With RPBE//r2SCAN+rVV10, we obtain for the reaction N(surface) + 3/2 Cl2(g) → 3 Cl(surface) + 1/2 N2(g) on initially bare TiN(111), ending in Ti, after replacing 6.5 N per nm² by 3 Cl each (0.93 nm² surface cell) (remark: not checked against measurements; a rebuilt layer, which a real surface needn't reach; its electronic state is in doubt; r2SCAN+rVV10's magnetism here may be an artefact; the slab may be too thin) a coverage-averaged reaction energy, 0 → this coverage of -3.70 eV. Calculations on the reaction HF(g) → F(surface) + 1/2 H2(g) on Mo(110) with 7.2 F atoms per nm² coadsorbed with a pre-existing (2×1) half monolayer of O in three-fold hollow sites (1.12 nm² surface cell) with r2SCAN+rVV10 (remark: this method missed its lab check; a rebuilt layer, which a real surface needn't reach) yield a coverage-averaged reaction energy, 0 → this coverage of -1.23 eV. With HSE06//r2SCAN+rVV10, we obtain for the reaction HF(g) → HF(surface, split or whole) on initially clean (101̄0) facet of wurtzite-phase ZnO with HF adsorbed to an areal density of 6.0 × 10¹⁴ cm⁻² (1.34 nm² surface cell) (remark: not checked against measurements; a rebuilt layer, which a real surface needn't reach) a coverage-averaged reaction energy, 0 → this coverage of -1.39 eV and an average reaction energy from 4.5 per nm² to this coverage of -1.13 eV. Calculations on the reaction N(g) → N(surface) on initially bare Ge(100), with buckled dimers (p(2×2)), after adsorbing 12.5 N per nm² (1.28 nm² cell) with r2SCAN+rVV10 (remark: this method missed its lab check on metals; a rebuilt layer, which a real surface needn't reach) yield a coverage-averaged reaction energy, 0 → this coverage of -4.77 eV. Calculations on the reaction H(surface) + 1/2 Br2(g) → Br(surface) + 1/2 H2(g) on Si₀.₅Ge₀.₅(100)-(2×1) with one H per dimer atom, after substituting Br for 0.8 H per nm² (1.23 nm² surface cell) with r2SCAN+rVV10 (remark: this method missed its lab check on metals; one random arrangement of the alloy) yield a coverage-averaged reaction energy, 0 → this coverage of -1.45 eV. With r2SCAN+rVV10, we obtain for the reaction HF(g) → HF(surface, split or whole) on rearranged configuration of a-Si₃N₄ with surface NH₂ and NH after HF adsorption at 5.2 molecules/nm² (1.16 nm² surface cell) (remark: not checked against measurements; a rebuilt layer, which a real surface needn't reach; its edge-sharing tetrahedra may be unusually reactive; one patch of a glass that a learned potential made) a coverage-averaged reaction energy, 0 → this coverage of -2.01 eV and an average reaction energy from 3.4 per nm² to this coverage of -1.69 eV. Calculations on the reaction O(surface) + 1/2 S2(g) → S(surface) + 1/2 O2(g) on initially bare surface of amorphous InGaZnO₄ with sulfur replacing 6.0 oxygen atoms per square nanometer (1.16 nm² surface cell) with RPBE//r2SCAN+rVV10 (remark: not checked against measurements; a rebuilt layer, which a real surface needn't reach; one patch of a glass that a learned potential made) yield a coverage-averaged reaction energy, 0 → this coverage of 0.62 eV. Calculations on the reaction 1/2 Cl2(g) → Cl(surface) on Cl adsorbed on clean Cu(110), coverage 8.4 nm⁻² (0.72 nm² surface cell) with r2SCAN+rVV10 (remark: this method missed its lab check) yield a coverage-averaged reaction energy, 0 → this coverage of -2.33 eV and an average reaction energy from 5.6 per nm² to this coverage of -1.83 eV. Calculations on the reaction S(g) → S(surface) on S adsorbed on clean Al(111), coverage 3.6 nm⁻² (0.83 nm² surface cell) with RPBE//r2SCAN+rVV10 (remark: r2SCAN+rVV10 missed its lab check) yield a coverage-averaged reaction energy, 0 → this coverage of -4.54 eV. With RPBE//r2SCAN+rVV10, we obtain for the reaction HF(g) → F(surface) + 1/2 H2(g) on MoS₂ nanosheet one layer thick, carrying 2.9 F adatoms per square nanometre (1.40 nm² surface cell) (remark: not checked against measurements; a rebuilt layer, which a real surface needn't reach; its electronic state is in doubt) a coverage-averaged reaction energy, 0 → this coverage of 1.53 eV. With rev-vdW-DF2//r2SCAN+rVV10, we obtain for the reaction HCl(g) → Cl(surface) + 1/2 H2(g) on initially bare NiSi(010), in the setting Pnma, whose b is the shortest axis, after adsorbing 3.5 Cl per nm² (1.13 nm² cell) (remark: not checked against measurements; the starting surface has a lower form) a coverage-averaged reaction energy, 0 → this coverage of -1.37 eV. With rev-vdW-DF2//r2SCAN+rVV10, we obtain for the reaction O(surface) + 2 HCl(g) → 2 Cl(surface) + H2O(g) on initially unmodified, bare monoclinic HfO₂(1̄11) in which 5.3 O per square nanometre have each given way to 2 Cl (1.31 nm² surface cell) (remark: not checked against measurements; a rebuilt layer, which a real surface needn't reach) a coverage-averaged reaction energy, 0 → this coverage of -0.94 eV and an average reaction energy from 3.1 per nm² to this coverage of -0.14 eV. Calculations on the reaction HF(g) → HF(surface, split or whole) on 4H-SiC(0001), with one H on each top Si atom, after adsorbing 1.0 HF per nm² (0.98 nm² surface cell) with RPA@PBEsol//r2SCAN+rVV10 (remark: r2SCAN+rVV10 missed its lab check on metals; a rebuilt layer, which a real surface needn't reach; on the hexagonally stacked one of this polytype's two terraces) yield a coverage-averaged reaction energy, 0 → this coverage of 0.21 eV. With r2SCAN+rVV10, we obtain for the reaction O(surface) + F2(g) → 2 F(surface) + 1/2 O2(g) on initially bare (0001) surface of α-Al₂O₃ after O → 2 F exchange at 7.3 O sites per nm² (1.37 nm² surface cell) (remark: not checked against measurements; a rebuilt layer, which a real surface needn't reach) a coverage-averaged reaction energy, 0 → this coverage of -5.51 eV. Calculations on the reaction OH(surface) + HBr(g) → Br(surface) + H2O(g) on Br-substituted hydroxylated β-Ga₂O₃(010) (0.7 OH/nm² replaced, out of 5.8 terminal and 5.8 bridging OH/nm²) (1.37 nm² surface cell) with HSE06//r2SCAN+rVV10 (remark: not checked against measurements) yield a coverage-averaged reaction energy, 0 → this coverage of -0.68 eV. Calculations on the reaction HF(g) → HF(surface, split or whole) on anatase TiO₂(001) bearing 4.7 terminal OH groups per nm², after uptake of 4.7 HF per nm² (1.28 nm² surface cell) with rev-vdW-DF2//r2SCAN+rVV10 (remark: not checked against measurements; a rebuilt layer, which a real surface needn't reach) yield a coverage-averaged reaction energy, 0 → this coverage of -1.12 eV and an average reaction energy from 3.1 per nm² to this coverage of -1.10 eV.